Calculated properties

r²SCAN gives a V_N–H pair near the Al2O3/GaN(0001) heterointerface (d = 0.9 Å into GaN, interface 2: N-polar GaN(000-1)/Al2O3) (remark: one site in one model; not checked against measurements) a binding energy (positive if bound) relative to a free H atom (charge 0 before and after) of 2.42 eV.